[r²SCAN] Ag₂AuSn₂ (P1̄, no. 2), gold-197 Mössbauer spectra: electric quadrupole splitting at the gold nucleus = 1.43 mm/s, main component V_zz of the EFG tensor at Au = 12.4 ×10²¹ V/m², electric field gradient asymmetry η at the gold nucleus = 0.73
[r²SCAN] BaTiIr (P4/nmm, no. 129), iridium-193 Mössbauer spectra: electric quadrupole splitting at the iridium nucleus = 0.32 mm/s, main component V_zz of the EFG tensor at Ir = 2.09 ×10²¹ V/m², electric field gradient asymmetry η at the iridium nucleus = 0.00
[r²SCAN] La₃IrGe₃ (C2/m, no. 12), iridium-193 Mössbauer spectra: electric quadrupole splitting at the iridium nucleus = 2.32 mm/s, main component V_zz of the EFG tensor at Ir = 15.0 ×10²¹ V/m², electric field gradient asymmetry η at the iridium nucleus = 0.13
[r²SCAN] Au₂TiSn (P4/mmm, no. 123), gold-197 Mössbauer spectra: electric quadrupole splitting at the gold nucleus = 0.69 mm/s, main component V_zz of the EFG tensor at Au = 6.05 ×10²¹ V/m², electric field gradient asymmetry η at the gold nucleus = 0.65
[r²SCAN] Ag3Au2Ge (Imma), 197Au Mössbauer spectrum: electric quadrupole splitting at the gold nucleus = -1.38 mm/s, main component V_zz of the EFG tensor at Au = -11.4 ×10²¹ V/m², electric field gradient asymmetry η at the gold nucleus = 0.96
[r²SCAN] Ca₂IrZn₇ (P4̄m2, no. 115), iridium-193 Mössbauer spectra: electric quadrupole splitting at the iridium nucleus = -0.78 mm/s, main component V_zz of the EFG tensor at Ir = -5.06 ×10²¹ V/m², electric field gradient asymmetry η at the iridium nucleus = 0.00
[r²SCAN] MgAuAl₂ (Cmcm, no. 63), gold-197 Mössbauer spectra: electric quadrupole splitting at the gold nucleus = 0.71 mm/s, main component V_zz of the EFG tensor at Au = 6.60 ×10²¹ V/m², electric field gradient asymmetry η at the gold nucleus = 0.26
[r²SCAN] La₂IrPd₃In₂ (P3m1, no. 156), iridium-193 Mössbauer spectra: electric quadrupole splitting at the iridium nucleus = 2.02 mm/s, main component V_zz of the EFG tensor at Ir = 13.1 ×10²¹ V/m², electric field gradient asymmetry η at the iridium nucleus = 0.00
[r²SCAN] NbNiIr (P63/mmc), 193Ir Mössbauer spectrum: electric quadrupole splitting at the iridium nucleus = -3.84 mm/s, main component V_zz of the EFG tensor at Ir = -24.9 ×10²¹ V/m², electric field gradient asymmetry η at the iridium nucleus = 0.00
[r²SCAN+rVV10] ScIrCl₆ (C2, no. 5), iridium-193 Mössbauer spectra: electric quadrupole splitting at the iridium nucleus = -0.23 mm/s, main component V_zz of the EFG tensor at Ir = -1.44 ×10²¹ V/m², electric field gradient asymmetry η at the iridium nucleus = 0.44
[r²SCAN] LaIrAs (I41md), 193Ir Mössbauer spectrum: electric quadrupole splitting at the iridium nucleus = 5.99 mm/s, main component V_zz of the EFG tensor at Ir = 38.5 ×10²¹ V/m², electric field gradient asymmetry η at the iridium nucleus = 0.24
[r²SCAN] InIrO₄ (P2/c, no. 13), iridium-193 Mössbauer spectra: electric quadrupole splitting at the iridium nucleus = -1.81 mm/s, main component V_zz of the EFG tensor at Ir = -10.6 ×10²¹ V/m², electric field gradient asymmetry η at the iridium nucleus = 0.82
[r²SCAN] Y₂Fe₂RhIr₂B₄ (Fmmm, no. 69), iridium-193 Mössbauer spectra: electric quadrupole splitting at the iridium nucleus = 3.62 mm/s, main component V_zz of the EFG tensor at Ir = 23.4 ×10²¹ V/m², electric field gradient asymmetry η at the iridium nucleus = 0.05
[r²SCAN] BaY₂AgAu₂In₃ (Amm2, no. 38), gold-197 Mössbauer spectra: electric quadrupole splitting at the gold nucleus = 2.61 mm/s, main component V_zz of the EFG tensor at Au = 24.3 ×10²¹ V/m², electric field gradient asymmetry η at the gold nucleus = 0.28
[r²SCAN] TiAuZn₄ (P6/mmm, no. 191), gold-197 Mössbauer spectra: electric quadrupole splitting at the gold nucleus = -2.23 mm/s, main component V_zz of the EFG tensor at Au = -21.0 ×10²¹ V/m², electric field gradient asymmetry η at the gold nucleus = 0.01
[r²SCAN] BaIrInSn (R3m, no. 160), iridium-193 Mössbauer spectra: electric quadrupole splitting at the iridium nucleus = 3.03 mm/s, main component V_zz of the EFG tensor at Ir = 19.6 ×10²¹ V/m², electric field gradient asymmetry η at the iridium nucleus = 0.00
[r²SCAN] La₅Pt₄Au (Immm, no. 71), gold-197 Mössbauer spectra: electric quadrupole splitting at the gold nucleus = 0.79 mm/s, main component V_zz of the EFG tensor at Au = 7.40 ×10²¹ V/m², electric field gradient asymmetry η at the gold nucleus = 0.18
[r²SCAN] HfZrPdAu (P4mm), 197Au Mössbauer spectrum: electric quadrupole splitting at the gold nucleus = -2.03 mm/s, main component V_zz of the EFG tensor at Au = -19.1 ×10²¹ V/m², electric field gradient asymmetry η at the gold nucleus = 0.00
[r²SCAN] Sc₅IrAu₄ (P4/mmm, no. 123), iridium-193 Mössbauer spectra: electric quadrupole splitting at the iridium nucleus = -0.30 mm/s, main component V_zz of the EFG tensor at Ir = -1.97 ×10²¹ V/m², electric field gradient asymmetry η at the iridium nucleus = 0.00
[r²SCAN] Zr₄IrPt (P4/mcc, no. 124), iridium-193 Mössbauer spectra: electric quadrupole splitting at the iridium nucleus = -3.60 mm/s, main component V_zz of the EFG tensor at Ir = -23.3 ×10²¹ V/m², electric field gradient asymmetry η at the iridium nucleus = 0.00
[r²SCAN] CaZrTaIr₂ (I4̄m2, no. 119), iridium-193 Mössbauer spectra: electric quadrupole splitting at the iridium nucleus = -3.87 mm/s, main component V_zz of the EFG tensor at Ir = -24.4 ×10²¹ V/m², electric field gradient asymmetry η at the iridium nucleus = 0.42
[r²SCAN] Dy₂AuAl₆Si₄ (R3̄m, no. 166), gold-197 Mössbauer spectra: electric quadrupole splitting at the gold nucleus = 0.85 mm/s, main component V_zz of the EFG tensor at Au = 8.02 ×10²¹ V/m², electric field gradient asymmetry η at the gold nucleus = 0.00
[r²SCAN] Ca₄PtAgAu₂ (R3̄m, no. 166), gold-197 Mössbauer spectra: electric quadrupole splitting at the gold nucleus = 0.02 mm/s
[r²SCAN] ZrIr3 (P63/mmc), 193Ir Mössbauer spectrum: electric quadrupole splitting at the iridium nucleus = 1.17 mm/s, main component V_zz of the EFG tensor at Ir = 7.55 ×10²¹ V/m², electric field gradient asymmetry η at the iridium nucleus = 0.15